Computed values

At the PBEsol level, neutral interstitial aluminum in CaRhAl11 (No. 2) (26-atom cell, from the pure elements) (remark: doubtful) shows an energy of formation of 2.4 eV.